First-principles data

- Si0.5Ge0.5(100)-(2×1), with one H on each dimer atom, recoil ejection of GeH from the surface, kick 25° from the outward normal at a random open azimuth to the group GeH as a whole, which has 2 Ge-Ge and 1 Ge-Si bonds to the surface and whose Ge lies 1.45 Å below the highest atom, 1.22 nm² cell at 0 K, one trajectory after a recoil of 8.49 eV: r2SCAN molecular dynamics force pulling the GeH fragment back toward the surface at 156.62 fs 0.25 eV/Å, force pulling the GeH fragment back toward the surface at 196.4 fs 0.14 eV/Å